Crystal & Space group & System & Functional & Remark & Result \\
\hline
gaseous Bi(OtBu) & - & name: (tert-butoxo)bismuth & binary-encounter-Bethe (BEB) theory on G0W0 levels//ωB97X-D3(BJ) & not checked against measurements & electron-impact ionization rate coefficient (Maxwellian electrons, kT = 2 eV) 1e-15 m³/s; electron-impact ionization rate coefficient (Maxwellian electrons, kT = 3 eV) 6.1e-15 m³/s; electron-impact ionization rate coefficient (Maxwellian electrons, kT = 5 eV) 3.2e-14 m³/s; electron-impact ionization rate coefficient (Maxwellian electrons, kT = 10 eV) 1.4e-13 m³/s \\
Ge dangling bond backed by two Ge atoms and one Si atom near the interface of SiO$_2$ on Si$_{0.25}$Ge$_{0.75}$(001) at its own lattice constant & - & 0.5 Å into the Si0.25Ge0.75 from interface 2, total charge +1, reaction: Ge-H → bare Ge + H in a nearby bond & HISS & one path at one site in one model; a carrier stays in the bands, so the reacting atoms have another charge; the same calculation in HSE06 missed its lab check & reaction energy (final less initial state) 1.60 eV \\
hexagonal zirconium diboride & P6/mmm & lithium in an interstitial position & RPBE on r2SCAN geometries & not checked against measurements; may not be converged with the cell's size & solution energy (against bulk Li) 5.81 eV \\
SiHI(ads) → SiH(ads) + I(ads) on Si-terminated Mo$_5$Si$_3$(110) & - & - & optB88-vdW//rev-vdW-DF2 & not checked against measurements & reaction energy (each species adsorbed separately) -0.60 eV \\